First-principles data

* CsTlCoBr$_{4}$ (P2$_{1}$/m): r²SCAN+U+rVV10 net magnetic moment μ 0.00 μB/atom
* C$_{16}$H$_{4}$AgCl$_{4}$N$_{8}$ (I4$_{1}$/a): r²SCAN+rVV10 formation energy 0.19 eV per atom
* Ti$_{4}$C$_{2}$SbAs (P$\bar{6}$m2): r2SCAN principal EFG component V$_{zz}$ at the As site -10.1 ×10²¹ V/m², η$_{Q}$(As) 0.00, As quadrupolar coupling constant C$_{Q}$ (absolute value) 75.6 MHz, highest-frequency As NQR line 37.8 MHz
* FeRh$_{6}$Pt (P4/mmm): r2SCAN density of states at the Fermi level with spin-orbit coupling 1.20 per eV per atom, cohesive energy including spin-orbit coupling 5.22 eV per atom
* SrFe$_{2}$(PO$_{4}$)$_{2}$ (P2$_{1}$/c): r²SCAN+U ratio of bulk modulus to shear modulus 1.84, longitudinal wave velocity 5.94 km/s, transverse sound velocity 3.34 km/s, average speed of sound 3.71 km/s, Debye temperature 478 K, lower limit of lattice thermal conductivity 1.3 W/(m K)
* Mg$_{5}$Rh$_{4}$Pd (P4/mmm): r2SCAN interband part of Im ε(ω) at a photon energy of 3 eV 7.9, interband part of Im ε(ω) at a photon energy of 5 eV 5.5
* K2TmSbTe4 (P2/m): r²SCAN+rVV10 shifted to the HSE06 gap (remark: 4f levels left out) computed onset energy in excess of the band gap E$_{g}$ 0.16 eV, direct optical absorption onset E$_{onset}$ at 10 μm⁻¹ 2.26 eV, optical absorption coefficient for vertical transitions at a wavelength of 589 nm 2.0 per μm, ideal solar cell efficiency for a 0.5 μm thick absorber with direct absorption only 22.6 %
* Y3Ir2Zn9 (Immm): r2SCAN per-atom electron population of the occupied Y(4d) states 2.6, Y 4d-band center vs. E$_{F}$ (occupied states) -2.32 eV, per-atom electron population of the occupied Ir(5d) states 8.4, Ir 5d-band center vs. E$_{F}$ (occupied states) -2.47 eV, per-atom electron population of the occupied Zn(3d) states 9.9, Zn 3d-band center vs. E$_{F}$ (occupied states) -7.41 eV
* Y$_{2}$MgHfO$_{6}$ (P2$_{1}$/c): r2SCAN mean Bader basin volume V$_{Bader}$ of Y 12.4 Å3, mean Bader basin volume V$_{Bader}$ of Mg 4.6 Å3, mean Bader basin volume V$_{Bader}$ of Hf 9.6 Å3, mean Bader basin volume V$_{Bader}$ of O 13.7 Å3
* Ca$_{2}$CrN$_{2}$ (C2/m): r2SCAN principal EFG component V$_{zz}$ at the Cr site 11.6 ×10²¹ V/m², η$_{Q}$(Cr) 0.52, Cr quadrupolar coupling constant C$_{Q}$ (absolute value) 42.0 MHz, highest-frequency Cr NQR line 21.9 MHz
* ScRhIrSn (I$\bar{4}$m2): r2SCAN stiffness coefficient c$_{11}$ 286 GPa, stiffness coefficient c$_{12}$ 134 GPa, stiffness coefficient c$_{13}$ 141 GPa, stiffness coefficient c$_{33}$ 282 GPa, stiffness coefficient c$_{44}$ 98.3 GPa, stiffness coefficient c$_{66}$ 130 GPa
* Ni$_{2}$Pd$_{8}$Cu (C2/m): r2SCAN saturation magnetization 0.34 T, spin polarization at the Fermi level -55 %
* Sc$_{2}$HfZn$_{8}$ (C2/m): r2SCAN optical absorption per unit volume of a small spherical particle in water between 400 and 700 nm 16 μm²/μm³, optical absorption per unit volume of a small spherical particle in water between 700 and 1350 nm 5.3 μm²/μm³
* SnN$_{2}$S$_{2}$ (C2/m): r²SCAN+rVV10 mean Bader basin volume V$_{Bader}$ of Sn 14.4 Å3, mean Bader basin volume V$_{Bader}$ of N 18.5 Å3, mean Bader basin volume V$_{Bader}$ of S 28.9 Å3
* Ca3Cu3(AsO4)4 (C2): r²SCAN+U mean Bader basin volume V$_{Bader}$ of Ca 12.5 Å3, mean Bader basin volume V$_{Bader}$ of Cu 10.4 Å3, mean Bader basin volume V$_{Bader}$ of As 7.8 Å3, mean Bader basin volume V$_{Bader}$ of O 15.7 Å3
* Sc3Pt7Si4 (C2/m): r2SCAN per-atom electron population of the occupied Sc(3d) states 1.8, Sc 3d-band center vs. E$_{F}$ (occupied states) -2.71 eV, per-atom electron population of the occupied Pt(5d) states 9.0, Pt 5d-band center vs. E$_{F}$ (occupied states) -4.30 eV, per-atom electron population of the occupied Si(3p) states 3.0, Si 3p-band center vs. E$_{F}$ (occupied states) -4.65 eV